First-principles data

[rev-vdW-DF2] Ge2InGaTe5 (space group P3m1, No. 156): volume = 28.2 Å^3/atom
[PET-OMat-S (machine-learned potential)] CuSiP2 (space group I-42d): volume = 18.0 Å^3/atom